Relaxed structures from a DFT study of S on O's site near the interface of amorphous Al2O3 on monolayer MoS2

They can include metastable forms and reference structures, such as a clean host or a free molecule. Learned potentials proposed many of the starting structures, and made any amorphous part.

A periodic cell (Al60H8Mo16O93S33, charge +2), relaxed in r2SCAN+rVV10:
210
Lattice="12.6898 0 0 0 10.9897 0 0 0 19.6064" pbc="T T T"
S 3.617 1.665 1.52
S 6.78 1.664 1.514
S 9.949 1.663 1.518
S 2.016 4.413 1.526
S 5.196 4.41 1.512
S 8.362 4.414 1.507
S 11.544 4.415 1.501
S 0.44 7.167 1.493
S 3.624 7.154 1.507
S 6.78 7.159 1.52
S 9.94 7.17 1.509
S 2.041 9.906 1.531
S 5.203 9.905 1.521
S 8.361 9.905 1.518
S 11.504 9.907 1.535
S 0.407 1.672 1.595
Mo 11.541 6.253 3.048
Mo 5.198 0.749 3.077
Mo 8.361 0.747 3.073
Mo 11.523 0.741 3.095
Mo 2.032 0.756 3.083
Mo 0.428 3.52 3.098
Mo 3.613 3.497 3.076
Mo 6.782 3.497 3.073
Mo 9.955 3.509 3.063
Mo 5.198 6.236 3.076
Mo 8.366 6.24 3.069
Mo 2.027 6.254 3.061
Mo 0.422 8.988 3.062
Mo 3.626 8.977 3.071
Mo 6.786 8.99 3.08
Mo 9.942 8.993 3.086
S 0.432 1.672 4.648
S 3.617 1.665 4.63
S 6.781 1.667 4.636
S 9.945 1.681 4.621
S 2.028 4.434 4.634
S 5.198 4.405 4.636
S 8.37 4.411 4.631
S 11.527 4.452 4.611
S 0.436 7.161 4.617
S 3.612 7.151 4.631
S 6.784 7.154 4.636
S 9.959 7.155 4.623
S 2.018 9.883 4.593
S 5.198 9.906 4.637
S 8.362 9.911 4.645
S 11.537 9.897 4.643
H 1.943 10.74 6.555
H 8.373 7.012 6.758
H 8.89 1.883 6.926
H 3.212 2.307 7.305
O 11.514 3.496 7.267
O 2.261 2.653 7.372
O 2.237 10.969 7.451
O 9.371 1.717 7.74
O 11.747 6.523 7.74
O 8.577 6.894 7.698
O 10.604 9.101 7.695
O 4.769 2.075 7.796
O 12.304 0.65 7.855
Al 11.148 2.025 8.031
O 6.76 4.558 7.994
O 3.994 4.836 8.016
O 0.791 8.91 7.959
O 1.174 5.354 8.1
Al 12.123 4.809 8.168
Al 10.297 7.487 8.158
Al 12.015 9.883 8.244
Al 1.293 1.367 8.258
Al 0.804 7.137 8.306
O 2.798 7.61 8.318
Al 5.365 3.625 8.39
Al 2.382 4.127 8.372
Al 2.609 9.435 8.391
O 4.542 9.96 8.383
O 5.684 7.169 8.54
Al 7.184 6.089 8.587
Al 5.258 0.66 8.691
Al 4.042 6.442 8.718
O 6.912 1.19 9.171
O 0.503 2.747 9.285
Al 5.491 8.76 9.297
Al 8.666 1.57 9.393
O 2.324 1.143 9.693
O 10.692 1.991 9.787
O 11.65 4.71 9.896
O 10.167 7.112 9.86
O 9.362 0.037 10.011
O 2.779 3.845 10.069
O 0.242 7.328 10.061
O 6.791 9.498 10.118
O 12.066 9.931 10.077
O 5.381 3.475 10.213
O 2.285 9.71 10.18
O 7.622 6.174 10.314
O 4.901 0.627 10.484
O 3.82 6.171 10.486
Al 1.772 2.556 10.609
Al 11.856 3.06 10.7
Al 11.576 6.275 10.703
Al 0.794 8.908 10.714
Al 11.058 0.303 10.754
O 8.103 2.585 10.759
Al 3.195 0.229 10.927
Al 6.28 1.974 10.891
O 4.682 8.594 10.857
Al 8.133 10.219 10.885
Al 4.116 4.486 11.11
Al 8.983 7.073 11.232
O 12.444 1.183 11.443
Al 3.499 7.547 11.585
O 8.981 8.829 11.557
Al 5.635 9.982 11.726
O 0.632 3.295 11.838
Al 6.908 5.621 11.829
O 7.08 0.225 11.998
O 2.632 1.701 12.099
O 10.64 3.494 12.114
O 10.342 6.265 12.104
O 1.803 7.91 12.055
Al 8.906 3.141 12.189
O 12.651 5.698 12.3
O 5.372 5.032 12.375
O 3.939 10.39 12.382
O 10.309 10.949 12.454
O 2.979 4.355 12.622
O 5.879 2.351 12.664
O 7.854 6.823 12.731
Al 0.769 1.61 12.845
O 7.783 4.358 12.767
S 12.095 8.93 12.905
Al 9.885 9.307 12.921
Al 1.117 4.397 13.144
Al 11.049 4.949 13.121
Al 0.708 7.021 13.203
O 6.177 9.082 13.209
O 4.036 7.152 13.258
O 8.829 1.897 13.434
Al 3.305 2.72 13.634
O 1.474 0.089 13.695
Al 7.055 1.329 13.687
Al 10.337 1.094 13.792
Al 6.119 3.9 13.787
Al 3.203 10.843 13.844
Al 3.581 5.572 13.99
O 12.065 1.495 14.105
Al 8.214 5.813 14.146
O 1.551 2.84 14.156
O 1.711 5.85 14.159
Al 4.886 8.388 14.169
O 12.277 4.319 14.372
O 9.778 4.908 14.398
O 9.135 9.011 14.434
O 12.087 9.546 14.455
O 3.826 1.284 14.645
O 4.363 3.934 14.575
O 6.658 5.36 14.841
O 12.12 6.976 14.804
Al 7.334 9.267 14.778
O 6.877 0.02 14.882
O 6.84 2.685 14.892
O 3.619 9.483 14.899
Al 0.354 10.979 15.023
O 10.09 0.304 15.334
Al 12.659 2.784 15.416
O 5.976 8.294 15.523
O 3.817 6.032 15.738
O 8.624 6.686 15.732
Al 0.099 5.528 15.802
Al 10.339 6.934 15.847
Al 12.672 8.273 16.009
Al 9.951 4.285 16.11
O 1.15 9.607 16.127
O 10.84 2.757 16.249
Al 9.752 9.751 16.212
O 0.528 1.237 16.274
Al 4.127 1.435 16.405
Al 4.333 4.444 16.464
Al 2.898 9.542 16.505
Al 7.027 2.834 16.644
O 0.733 4.036 16.57
O 11.102 5.546 16.622
Al 7.115 5.578 16.628
O 10.948 8.444 16.562
O 8.057 9.661 16.574
Al 6.992 0.115 16.744
O 1.05 6.931 16.688
Al 9.915 1.339 16.784
O 3.364 2.95 16.801
O 8.359 4.193 16.811
O 5.748 1.419 16.992
Al 2.779 6.647 17.049
O 8.201 1.485 17.091
O 5.918 4.187 17.082
O 3.027 0.197 17.179
Al 5.601 8.154 17.235
O 3.654 8.188 17.355
Al 1.388 0.752 17.717
Al 2.049 3.731 17.669
O 6.406 6.752 17.706
O 5.829 9.883 17.731
O 10.378 10.884 17.713
O 2.996 5.162 17.938
H 11.232 10.714 18.159
H 5.308 10.272 18.444
O 1.576 2.304 18.614
O 0.339 10.687 18.57
H 0.586 10.18 19.346
H 1.045 2.303 19.442

A periodic cell (Al60H8Mo16O93S33, charge +1, net moment 1 μB), relaxed in r2SCAN+rVV10:
210
Lattice="12.6898 0 0 0 10.9897 0 0 0 19.6064" pbc="T T T"
S 3.653 1.64 1.517
S 6.817 1.639 1.514
S 9.988 1.637 1.517
S 2.055 4.389 1.525
S 5.234 4.385 1.51
S 8.401 4.388 1.506
S 11.583 4.39 1.499
S 0.478 7.141 1.491
S 3.662 7.129 1.505
S 6.819 7.134 1.517
S 9.979 7.145 1.506
S 2.08 9.879 1.529
S 5.241 9.881 1.519
S 8.401 9.881 1.516
S 11.544 9.881 1.531
S 0.445 1.644 1.593
Mo 11.579 6.228 3.046
Mo 2.07 0.73 3.08
Mo 5.234 0.724 3.077
Mo 8.399 0.722 3.072
Mo 11.561 0.714 3.093
Mo 0.467 3.494 3.096
Mo 3.65 3.471 3.075
Mo 6.82 3.472 3.072
Mo 9.994 3.483 3.062
Mo 2.065 6.228 3.06
Mo 5.236 6.21 3.074
Mo 8.405 6.215 3.067
Mo 0.46 8.962 3.059
Mo 3.665 8.952 3.071
Mo 6.824 8.966 3.078
Mo 9.981 8.967 3.084
S 0.47 1.646 4.645
S 3.652 1.639 4.63
S 6.819 1.643 4.636
S 9.985 1.654 4.62
S 2.066 4.409 4.633
S 5.236 4.381 4.635
S 8.409 4.386 4.63
S 11.567 4.426 4.609
S 0.473 7.136 4.616
S 3.651 7.126 4.631
S 6.823 7.13 4.632
S 9.997 7.13 4.622
S 2.057 9.858 4.592
S 5.236 9.88 4.636
S 8.401 9.885 4.644
S 11.577 9.871 4.641
H 1.906 10.745 6.559
H 8.336 7.023 6.763
H 8.856 1.92 6.924
H 3.181 2.321 7.308
O 11.445 3.523 7.267
O 2.224 2.663 7.362
O 2.207 10.977 7.45
O 9.336 1.714 7.73
O 11.697 6.536 7.715
O 8.543 6.903 7.702
O 10.569 9.111 7.654
O 12.274 0.676 7.802
O 4.72 2.084 7.78
O 0.756 8.915 7.89
Al 11.114 2.041 8.031
O 6.708 4.575 7.997
O 3.943 4.838 8.014
O 1.127 5.361 8.072
Al 12.072 4.832 8.166
Al 10.264 7.508 8.165
Al 11.985 9.901 8.194
Al 1.257 1.379 8.252
Al 0.765 7.148 8.28
O 2.76 7.612 8.302
Al 5.316 3.63 8.392
Al 2.324 4.131 8.381
Al 2.56 9.433 8.39
O 4.513 9.961 8.371
O 5.65 7.184 8.522
Al 7.146 6.103 8.594
Al 5.2 0.667 8.684
Al 4.009 6.45 8.709
O 6.854 1.187 9.142
O 0.462 2.765 9.267
Al 5.476 8.774 9.294
Al 8.604 1.555 9.373
O 2.286 1.157 9.686
O 10.667 1.997 9.78
O 11.614 4.74 9.894
O 10.133 7.143 9.868
O 9.315 0.045 10.008
O 0.21 7.336 10.013
O 12.034 9.977 10.001
O 2.721 3.847 10.075
O 6.789 9.483 10.129
O 5.323 3.458 10.204
O 2.218 9.715 10.165
O 7.581 6.206 10.316
O 4.849 0.616 10.477
O 3.813 6.169 10.473
Al 1.71 2.552 10.621
Al 11.033 0.318 10.735
O 8.05 2.62 10.696
Al 11.814 3.089 10.698
Al 11.55 6.307 10.722
Al 0.721 8.906 10.726
O 4.645 8.609 10.838
Al 3.135 0.223 10.923
Al 6.241 1.966 10.888
Al 8.124 10.208 10.928
Al 4.071 4.481 11.106
Al 8.948 7.105 11.253
O 12.434 1.196 11.426
Al 3.487 7.54 11.581
O 9.003 8.85 11.61
Al 5.591 10.002 11.715
O 0.582 3.32 11.838
Al 6.854 5.654 11.828
O 7.03 0.256 11.964
O 1.805 7.86 12.027
O 2.568 1.692 12.106
Al 8.858 3.183 12.122
O 10.6 3.518 12.089
O 10.289 6.263 12.104
O 12.607 5.731 12.307
O 5.327 5.031 12.361
O 3.877 10.388 12.375
O 10.302 10.974 12.43
O 2.937 4.361 12.617
O 5.842 2.357 12.656
O 7.734 4.378 12.731
O 7.802 6.842 12.738
S 12.178 8.922 12.752
Al 0.705 1.609 12.871
Al 10.001 9.314 12.943
Al 1.068 4.423 13.147
Al 11.005 4.964 13.127
Al 0.677 7.059 13.224
O 6.166 9.106 13.178
O 8.765 1.926 13.324
O 4.043 7.161 13.255
Al 3.248 2.727 13.632
O 1.391 0.084 13.736
Al 10.271 1.147 13.747
Al 7.036 1.334 13.671
Al 6.083 3.893 13.774
Al 3.131 10.838 13.84
Al 3.547 5.586 13.979
O 11.993 1.54 14.111
Al 8.174 5.807 14.133
O 1.501 2.858 14.153
O 1.683 5.872 14.154
Al 4.897 8.41 14.152
O 12.234 4.352 14.373
O 9.713 4.867 14.377
O 9.166 8.953 14.404
O 3.772 1.286 14.625
O 4.325 3.935 14.564
O 6.614 5.345 14.825
O 12.048 7.019 14.831
Al 7.38 9.272 14.779
O 6.86 0.016 14.859
O 6.824 2.682 14.886
O 3.631 9.498 14.888
O 11.714 9.738 14.962
Al 0.279 10.958 15.089
O 9.783 0.441 15.245
Al 12.607 2.803 15.417
O 5.998 8.293 15.5
O 3.783 6.037 15.728
O 8.56 6.641 15.741
Al 0.032 5.572 15.82
Al 10.255 6.943 15.95
Al 12.546 8.353 16.036
Al 9.888 9.783 16.046
Al 9.898 4.28 16.088
O 1.176 9.579 16.117
O 0.527 1.27 16.277
O 10.807 2.775 16.251
Al 4.109 1.434 16.377
Al 4.298 4.449 16.447
Al 2.899 9.536 16.487
O 8.146 9.688 16.515
Al 6.985 2.818 16.647
O 0.686 4.063 16.565
O 11.038 5.523 16.632
Al 7.084 5.563 16.61
Al 7.025 0.097 16.72
Al 9.841 1.37 16.734
O 0.992 6.951 16.703
O 3.336 2.948 16.784
O 8.316 4.175 16.809
O 10.852 8.357 16.762
O 5.727 1.387 16.962
Al 2.724 6.657 17.025
O 5.876 4.174 17.075
O 3.032 0.192 17.175
O 8.154 1.499 17.178
Al 5.591 8.138 17.204
O 3.652 8.182 17.339
O 10.525 10.936 17.516
Al 2.015 3.741 17.634
Al 1.4 0.767 17.698
O 6.372 6.73 17.698
O 5.879 9.856 17.716
O 2.96 5.17 17.919
H 11.303 10.768 18.077
H 5.321 10.276 18.38
O 1.58 2.319 18.609
O 0.373 10.719 18.599
H 0.663 10.102 19.273
H 1.031 2.315 19.421

A periodic cell (Al60H8Mo16O93S33, charge +2), relaxed in r2SCAN+rVV10:
210
Lattice="12.6898 0 0 0 10.9897 0 0 0 19.6064" pbc="T T T"
S 3.888 1.51 1.546
S 2.3 4.263 1.547
S 5.479 4.26 1.542
S 8.646 4.262 1.546
S 11.822 4.267 1.532
S 0.716 7.023 1.53
S 3.902 7.008 1.536
S 10.216 7.024 1.55
S 0.691 1.516 1.631
S 7.061 1.51 1.555
S 10.23 1.511 1.56
S 7.063 7.011 1.557
S 11.777 9.746 1.591
S 2.306 9.755 1.553
S 5.48 9.754 1.562
S 8.642 9.755 1.562
Mo 2.31 0.598 3.114
Mo 5.472 0.599 3.113
Mo 8.642 0.596 3.117
Mo 11.802 0.59 3.133
Mo 3.891 3.346 3.101
Mo 7.061 3.347 3.108
Mo 0.714 3.371 3.121
Mo 10.238 3.357 3.103
Mo 2.307 6.104 3.09
Mo 5.475 6.085 3.105
Mo 8.646 6.088 3.108
Mo 11.819 6.105 3.083
Mo 0.705 8.839 3.106
Mo 3.898 8.83 3.105
Mo 7.063 8.842 3.121
Mo 10.215 8.839 3.137
S 11.821 4.301 4.633
S 2.305 9.731 4.641
S 0.71 1.525 4.674
S 3.888 1.518 4.66
S 7.057 1.52 4.673
S 10.232 1.53 4.667
S 2.31 4.287 4.656
S 5.473 4.256 4.665
S 8.65 4.259 4.67
S 0.717 7.008 4.655
S 3.89 7 4.66
S 7.057 7.002 4.667
S 10.234 6.998 4.666
S 11.817 9.747 4.689
S 5.471 9.756 4.673
S 8.634 9.761 4.692
H 2.079 10.927 6.51
H 8.407 6.887 6.732
H 8.654 1.778 6.896
H 3.121 2.304 7.25
O 11.337 3.588 7.234
O 2.187 2.647 7.37
O 2.145 0.034 7.47
O 9.193 1.773 7.692
O 4.811 2.081 7.693
O 8.576 6.806 7.684
O 10.5 9.101 7.723
O 12.151 0.745 7.778
O 11.672 6.55 7.779
Al 10.962 2.098 7.939
O 3.9 4.793 7.933
O 6.705 4.571 8.037
O 1.106 5.376 8.051
O 0.687 8.993 8.091
Al 1.133 1.423 8.234
Al 12.067 4.807 8.175
Al 0.751 7.16 8.245
Al 10.207 7.487 8.195
O 2.695 7.611 8.195
Al 11.874 9.985 8.182
O 5.571 7.149 8.333
Al 2.603 9.46 8.331
O 4.46 9.941 8.31
Al 5.298 3.633 8.364
Al 2.288 4.128 8.36
Al 7.096 6.145 8.548
Al 5.185 0.649 8.602
Al 3.971 6.431 8.551
Al 5.558 8.754 9.085
O 7.148 9.267 9.114
O 6.885 0.969 9.198
O 0.389 2.923 9.201
Al 8.597 1.654 9.387
O 10.541 2.118 9.709
O 1.942 1.14 9.766
O 11.521 4.798 9.888
O 9.271 0.134 10.047
O 10.069 7.129 9.967
O 0.186 7.381 9.982
O 11.947 10.107 10.012
O 2.708 3.859 10.052
O 2.307 9.698 10.107
O 5.304 3.429 10.184
O 4.615 0.814 10.289
O 3.979 6.151 10.329
O 7.511 6.334 10.278
Al 7.74 10.333 10.313
Al 0.653 9.062 10.377
Al 1.59 2.663 10.616
Al 11.57 6.384 10.609
O 7.904 2.577 10.745
Al 11.701 3.156 10.671
Al 10.924 0.38 10.78
O 4.974 8.62 10.83
Al 3.035 0.289 10.861
Al 6.079 1.87 10.913
Al 4.09 4.486 11.06
Al 8.805 7.45 11.174
O 12.278 1.412 11.423
Al 3.786 7.446 11.5
O 8.276 9.09 11.489
O 6.701 0.144 11.642
O 2.035 7.357 11.706
O 0.47 3.582 11.79
Al 6.967 5.579 11.761
Al 5.47 9.924 11.992
O 2.458 1.769 12.078
O 10.395 3.535 12.057
Al 8.698 3.056 12.192
O 5.38 5.076 12.283
O 3.793 10.447 12.342
O 11.762 6.039 12.368
O 10.399 8.078 12.377
O 10.331 10.89 12.464
O 2.919 4.406 12.601
S 1.207 8.476 12.583
O 5.749 2.338 12.723
O 8.088 6.706 12.66
O 7.671 4.312 12.811
Al 9.409 9.426 12.79
Al 0.645 1.635 12.88
Al 1.08 4.398 13.226
Al 10.908 4.741 13.23
O 4.04 7.137 13.262
Al 11.839 7.751 13.278
O 8.64 1.771 13.413
O 5.992 9.079 13.425
Al 3.221 2.751 13.614
O 1.325 0.155 13.731
Al 10.201 1.013 13.803
Al 5.992 4.057 13.792
Al 3.045 10.837 13.848
Al 6.87 1.498 13.893
Al 3.332 5.651 14.019
O 11.889 1.542 14.07
O 1.449 2.831 14.123
Al 8.171 5.88 14.217
O 12.164 4.271 14.341
O 1.54 5.681 14.34
O 9.636 4.856 14.438
Al 4.728 8.285 14.386
O 8.832 9.249 14.421
O 12.013 9.372 14.442
O 3.723 1.301 14.623
O 4.244 4.048 14.573
O 6.566 5.529 14.833
O 11.717 6.957 14.885
Al 7.122 9.398 14.924
O 3.462 9.482 14.926
O 6.636 0.145 14.982
O 6.719 2.876 14.964
Al 0.124 10.883 14.98
O 10.005 0.345 15.399
Al 12.476 2.766 15.449
Al 0.089 5.571 15.666
O 3.742 6.216 15.722
O 5.83 8.387 15.717
O 8.561 6.761 15.778
Al 12.504 8.384 15.933
Al 10.256 6.954 16.094
O 0.315 1.206 16.228
Al 9.827 4.323 16.206
Al 9.586 9.791 16.21
O 10.689 2.787 16.284
O 1.001 9.702 16.279
Al 3.993 1.504 16.397
O 0.572 4.045 16.534
Al 4.173 4.56 16.454
Al 2.756 9.601 16.538
O 0.9 7.029 16.582
O 3.242 3.03 16.747
Al 6.879 2.969 16.727
O 11.005 5.518 16.728
Al 6.979 5.709 16.673
O 10.793 8.528 16.665
O 7.897 9.791 16.658
Al 9.78 1.379 16.84
Al 6.835 0.235 16.865
O 8.212 4.309 16.879
Al 2.614 6.747 17.009
O 5.601 1.555 17.053
O 8.06 1.599 17.123
O 5.761 4.34 17.086
O 2.909 0.266 17.162
O 3.499 8.264 17.437
Al 5.455 8.251 17.418
Al 1.209 0.722 17.647
Al 1.893 3.752 17.611
O 2.82 5.222 17.834
O 6.324 6.859 17.818
O 10.193 10.952 17.805
O 5.68 10.006 17.862
H 11.05 10.788 18.239
O 1.419 2.307 18.522
H 5.136 10.414 18.546
O 0.249 10.812 18.749
H 0.422 9.912 19.023
H 1.056 2.251 19.432

A periodic cell (Al60H8Mo16O93S33, charge +3, net moment 1 μB), relaxed in r2SCAN+rVV10:
210
Lattice="12.6898 0 0 0 10.9897 0 0 0 19.6064" pbc="T T T"
S 0.698 7.002 1.548
S 0.674 1.5 1.644
S 3.87 1.497 1.56
S 7.041 1.496 1.569
S 10.212 1.494 1.574
S 2.282 4.248 1.569
S 5.459 4.245 1.558
S 8.626 4.247 1.564
S 11.804 4.249 1.552
S 3.883 6.992 1.551
S 7.044 6.994 1.57
S 10.201 7.005 1.566
S 2.29 9.739 1.568
S 5.461 9.739 1.573
S 8.624 9.739 1.574
S 11.766 9.733 1.596
Mo 2.291 0.581 3.125
Mo 5.451 0.584 3.124
Mo 8.623 0.579 3.127
Mo 11.785 0.571 3.142
Mo 3.874 3.332 3.117
Mo 7.041 3.333 3.121
Mo 10.218 3.34 3.118
Mo 0.694 3.353 3.142
Mo 2.291 6.088 3.106
Mo 5.457 6.072 3.117
Mo 8.625 6.074 3.121
Mo 11.799 6.087 3.103
Mo 0.687 8.823 3.112
Mo 3.881 8.814 3.116
Mo 7.043 8.827 3.128
Mo 10.199 8.824 3.144
S 11.795 4.276 4.64
S 2.288 9.712 4.647
S 0.693 1.503 4.681
S 3.871 1.501 4.669
S 7.037 1.503 4.681
S 10.213 1.508 4.671
S 5.456 4.244 4.675
S 8.628 4.245 4.679
S 2.297 4.272 4.667
S 0.701 6.996 4.664
S 3.876 6.987 4.673
S 7.037 6.99 4.675
S 10.214 6.987 4.673
S 5.454 9.74 4.681
S 8.617 9.743 4.696
S 11.8 9.728 4.693
H 2.02 10.905 6.514
H 8.358 7.048 6.766
H 8.662 1.854 6.906
O 11.366 3.592 7.208
H 3.135 2.309 7.256
O 2.197 2.655 7.356
O 2.15 0.044 7.462
O 9.211 1.801 7.692
O 4.815 2.086 7.676
O 8.572 6.84 7.688
O 10.514 9.102 7.706
O 12.161 0.749 7.766
O 11.678 6.547 7.77
Al 10.985 2.11 7.95
O 3.909 4.799 7.924
O 6.713 4.577 8.013
O 1.119 5.385 8.04
O 0.697 8.992 8.028
Al 1.143 1.432 8.229
Al 12.087 4.808 8.178
Al 0.761 7.172 8.241
Al 10.219 7.491 8.199
O 2.705 7.615 8.196
Al 11.891 9.983 8.177
O 5.579 7.154 8.328
Al 2.598 9.464 8.329
O 4.457 9.949 8.303
Al 5.307 3.636 8.359
Al 2.299 4.133 8.356
Al 7.1 6.147 8.548
Al 5.191 0.655 8.598
Al 3.978 6.434 8.555
Al 5.557 8.762 9.08
O 7.143 9.291 9.095
O 6.89 0.995 9.185
O 0.391 2.934 9.182
Al 8.604 1.665 9.387
O 10.554 2.128 9.71
O 1.952 1.155 9.757
O 11.528 4.804 9.883
O 9.281 0.14 10.034
O 2.715 3.862 10.047
O 10.078 7.13 9.965
O 0.187 7.401 9.972
O 11.963 10.109 10.005
O 2.296 9.71 10.102
O 5.314 3.436 10.175
O 4.621 0.821 10.283
O 3.987 6.151 10.328
O 7.52 6.328 10.275
Al 7.75 10.335 10.304
Al 0.658 9.067 10.421
Al 1.591 2.671 10.613
Al 11.581 6.39 10.608
O 7.915 2.583 10.748
Al 11.701 3.166 10.684
Al 10.934 0.384 10.775
O 4.976 8.624 10.823
Al 3.039 0.299 10.857
Al 6.09 1.874 10.908
Al 4.098 4.487 11.059
Al 8.812 7.447 11.172
O 12.289 1.417 11.42
Al 3.795 7.446 11.499
O 8.286 9.089 11.474
O 6.709 0.144 11.626
O 2.041 7.367 11.698
O 0.475 3.595 11.78
Al 6.974 5.578 11.761
Al 5.474 9.931 11.983
O 2.458 1.769 12.073
O 10.4 3.541 12.06
Al 8.704 3.059 12.199
O 5.387 5.076 12.281
O 3.796 10.45 12.334
O 11.77 6.043 12.367
O 10.408 8.082 12.375
O 10.338 10.893 12.458
O 2.925 4.405 12.599
S 1.219 8.472 12.601
O 5.76 2.339 12.718
O 8.093 6.71 12.659
O 7.678 4.316 12.817
Al 9.412 9.429 12.779
Al 0.656 1.63 12.881
Al 1.084 4.399 13.223
Al 10.912 4.748 13.232
O 4.043 7.135 13.261
Al 11.843 7.749 13.28
O 8.648 1.771 13.419
O 5.993 9.086 13.418
Al 3.227 2.753 13.61
O 1.332 0.154 13.738
Al 10.207 1.01 13.804
Al 5.998 4.06 13.791
Al 3.052 10.837 13.844
Al 6.874 1.502 13.894
Al 3.337 5.649 14.019
O 11.897 1.535 14.071
O 1.452 2.831 14.119
Al 8.175 5.886 14.218
O 12.169 4.272 14.339
O 1.545 5.682 14.339
O 9.643 4.865 14.441
Al 4.731 8.289 14.377
O 8.835 9.257 14.413
O 12.031 9.37 14.444
O 3.732 1.302 14.615
O 4.251 4.048 14.571
O 6.57 5.531 14.837
O 11.721 6.957 14.887
Al 7.121 9.4 14.915
O 3.459 9.478 14.922
O 6.639 0.147 14.98
O 6.721 2.879 14.965
Al 0.12 10.893 14.98
O 10.027 0.338 15.405
Al 12.479 2.767 15.447
Al 0.096 5.573 15.663
O 3.745 6.209 15.727
O 5.835 8.382 15.709
O 8.564 6.769 15.78
Al 12.509 8.386 15.932
Al 10.261 6.954 16.096
O 0.317 1.209 16.235
Al 9.832 4.325 16.206
Al 9.582 9.782 16.188
O 10.693 2.788 16.279
O 0.993 9.713 16.316
Al 4.004 1.506 16.387
Al 4.186 4.557 16.448
O 0.574 4.045 16.534
Al 2.758 9.598 16.535
O 0.908 7.033 16.582
O 3.25 3.031 16.744
Al 6.887 2.973 16.727
O 11.009 5.519 16.735
Al 6.987 5.715 16.674
O 10.797 8.532 16.665
O 7.9 9.79 16.655
Al 9.786 1.379 16.837
Al 6.842 0.238 16.859
O 8.219 4.313 16.884
Al 2.62 6.743 17.012
O 5.607 1.556 17.056
O 8.066 1.601 17.119
O 5.769 4.344 17.094
O 2.926 0.264 17.156
O 3.506 8.264 17.439
Al 5.462 8.254 17.409
Al 1.224 0.709 17.64
Al 1.9 3.75 17.6
O 2.816 5.221 17.849
O 6.335 6.867 17.827
O 10.191 10.971 17.83
O 5.691 10.009 17.864
H 11.047 10.814 18.258
O 1.436 2.3 18.523
H 5.075 10.441 18.467
H 0.364 9.85 18.837
O 0.34 10.808 18.823
H 1.032 2.265 19.41
